With r2SCAN meta-GGA, we obtain for NbZrSrBaO6 in No. 216 a magnetization M of 0.0 μ_B/atom.
With r2SCAN meta-GGA, we obtain for NaCl-type PaP a magnetization M of 0.0 μ_B/atom.
Calculations on InRh2 in No. 62 with r2SCAN meta-GGA yield a magnetization M of 0.0 μ_B/atom.
With HSEsol, we obtain for AlIn8Y7Te16 in No. 166 a magnetization M of 0.0 μ_B/atom.
With r2SCAN+rVV10, we obtain for zirconium monogermanide in No. 62 a magnetization M of 0.0 μ_B/atom.
With r2SCAN meta-GGA, we obtain for Al3PtPa2 in No. 194 a magnetization M of 0.0 μ_B/atom.
With HSE06 hybrid DFT, we obtain for W4Ta3La7O30 in No. 146 a magnetization M of 0.0 μ_B/atom.
With r2SCAN+rVV10, we obtain for ordered MgTe0.75S0.25 in No. 215 a magnetization M of 0.0 μ_B/atom.
With HSE06 hybrid DFT, we obtain for Ba2Sb2O7 in No. 74 a magnetization M of 0.0 μ_B/atom.
With r2SCAN meta-GGA, we obtain for AlFe3Si2 in No. 191 a magnetization M of 0.0 μ_B/atom.
Calculations on SrLa3MgAlO8 in Amm2 with HSE06 hybrid DFT yield a magnetization M of 0.0 μ_B/atom.
With r2SCAN meta-GGA, we obtain for MgP2 in No. 14 a magnetization M of 0.0 μ_B/atom.
Calculations on ZrK2Te3 in No. 11 with r2SCAN meta-GGA yield a magnetization M of 0.0 μ_B/atom.
With r2SCAN+rVV10, we obtain for indium tellurate in No. 150 a magnetization M of 0.0 μ_B/atom.
With r2SCAN meta-GGA, we obtain for CuNi2Ba2N2 in No. 64 a magnetization M of 0.0 μ_B/atom.
With r2SCAN meta-GGA, we obtain for La4Bi2Te in I4/mmm (remark: the magnetic order is undecided) a magnetization M of 0.0 μ_B/atom.